Simulation summary

r2SCAN meta-GGA predicts that Zr substituting for Bi in Y2BiO2 [I4/mmm] (1 in 5) has an average DOS within approximately ±0.4 eV of the Fermi level of 0.159 states/eV per atom.
r2SCAN+SOC gives Rh2CuSi [P4/mmm, No. 123] an average DOS within approximately ±0.4 eV of the Fermi level of 0.441 states/eV per atom.
rev-vdW-DF2 predicts that neutral Cu on the P site (site 1 of 3) in Sr2AgCu3P4 [P-4m2, No. 115] (30-atom supercell) has an average DOS within approximately ±0.4 eV of the Fermi level of 0.315 states/eV per atom.
DFT (PBEsol) predicts that Zn substituting for Ge in Fe3Ge [Pm-3m] (25% Zn) has an average DOS within approximately ±0.4 eV of the Fermi level of 0.696 states/eV per atom, a degree of spin polarisation around E_F of -41.97 %, a total spin moment per cell of 26.6 μB and a largest local magnetic moment (spin contribution) of 2.276 μB.
rev-vdW-DF2 predicts that a neutral vacancy on the Nb sublattice in TiNbWN3 [P-6, No. 174] (36-atom supercell) has an average DOS within approximately ±0.4 eV of the Fermi level of 0.217 states/eV per atom.
DFT (PBEsol) gives a neutral vacancy on the Co sublattice in SrCoGe2 [R-3m, No. 166] (32-atom supercell) an average DOS within approximately ±0.4 eV of the Fermi level of 0.706 states/eV per atom, a degree of spin polarisation around E_F of -9.45 % and a largest local magnetic moment (spin contribution) of 0.309 μB.
r2SCAN meta-GGA predicts that a neutral vacancy on the As sublattice in Yb4Rh7As6 [Im-3m, No. 229] (34-atom supercell) (remark: 4f moments left out) has an average DOS within approximately ±0.4 eV of the Fermi level of 0.406 states/eV per atom and a largest local magnetic moment (spin contribution) of 0.000 μB.
rVV10 gives Zr on the Ti site in TiCuAl4 [I4/mmm, No. 139] (site fraction 1/4) an average DOS within approximately ±0.4 eV of the Fermi level of 0.810 states/eV per atom.
r2SCAN+D3(BJ) predicts that vanadium on the Nb site in Nb3Au [Pm-3n, No. 223] (4.17% V substitution) has an average DOS within approximately ±0.4 eV of the Fermi level of 1.084 states/eV per atom, a degree of spin polarisation around E_F of 5.56 %, a total spin moment per cell of 6.217 μB and a largest local magnetic moment (spin contribution) of 1.548 μB.
HISS gives O substituting for As in NiAs-type AlAs [P63/mmc] (1 in 18) an average DOS within approximately ±0.4 eV of the Fermi level of 0.070 states/eV per atom.
r2SCAN+SOC predicts that Zr5AgSn3 [P6_3/mcm, No. 193] has an average DOS within approximately ±0.4 eV of the Fermi level of 0.682 states/eV per atom.
DFT (PBEsol) predicts that a neutral vacancy on the Cu sublattice (site 3 of 3) in Ca2Cu4ZnGa3 [P-4m2, No. 115] (30-atom supercell) has an average DOS within approximately ±0.4 eV of the Fermi level of 0.466 states/eV per atom.
r2SCAN meta-GGA gives Nb2WSiGe5 [C2, No. 5] an average DOS within approximately ±0.4 eV of the Fermi level of 0.317 states/eV per atom, a shear modulus (VRH average) of 127.6 GPa, an E_VRH of 306.3 GPa, a mixing enthalpy with respect to C222 Nb2WSi6 and C222 Nb2WGe6 of 11.54 meV atom⁻¹, an isotropic Poisson ratio (VRH) of 0.200 and a longitudinal wave velocity of the polycrystalline aggregate of 6.129 km/s.
r2SCAN meta-GGA predicts that neutral Ru on the Hf site (site 2 of 3) in Hf5TaRu6 [Immm, No. 71] (24-atom supercell) has an average DOS within approximately ±0.4 eV of the Fermi level of 0.493 states/eV per atom.
r2SCAN+D3(BJ) predicts that neutral Cu on the In site in Au4Cu3In [C2/m, No. 12] (32-atom supercell) has an average DOS within approximately ±0.4 eV of the Fermi level of 0.300 states/eV per atom.
HISS predicts that Sc on the vanadium site in D022 vanadium trialuminide (site fraction 1/9) has an average DOS within approximately ±0.4 eV of the Fermi level of 0.189 states/eV per atom.
DFT (PBEsol) gives Ni on the Mo site in γ-molybdenum monocarbide [P-6m2, No. 187] (site fraction 1/18) an average DOS within approximately ±0.4 eV of the Fermi level of 0.306 states/eV per atom.
HSEsol gives Ti8GaC4 [I4/m, No. 87] an average DOS within approximately ±0.4 eV of the Fermi level of 0.387 states/eV per atom.
DFT (PBEsol) predicts that Al on the Si site (next to 2 Nb, 9 Si and 3 W) in Nb2WSi6 [C222, No. 21] (2.08% Al substitution) has an average DOS within approximately ±0.4 eV of the Fermi level of 0.322 states/eV per atom.
DFT (PBEsol) gives Mn on the vanadium site (site 2 of 3) in V5Cr [Cmmm, No. 65] (10% Mn substitution) an average DOS within approximately ±0.4 eV of the Fermi level of 1.184 states/eV per atom.
r2SCAN meta-GGA gives K substituting for Sr (site 1 of 2) in Sr3SbO6 [R-3] (1 in 12) (remark: doubtful: the average over energy may be far from the value at the Fermi level itself, and can even change the other way) an average DOS within approximately ±0.4 eV of the Fermi level of 0.849 states/eV per atom.
r2SCAN meta-GGA gives Cd substituting for Ag in LaY4Ag [P4/mmm] (1 in 4) an average DOS within approximately ±0.4 eV of the Fermi level of 1.401 states/eV per atom.
SG4 gives Pd on the Ag site in ScAgZn2 [F-43m, No. 216] (site fraction 1/8) an average DOS within approximately ±0.4 eV of the Fermi level of 0.444 states/eV per atom.
TASK gives TiPt [P4/mmm, No. 123] an average DOS within approximately ±0.4 eV of the Fermi level of 0.894 states/eV per atom.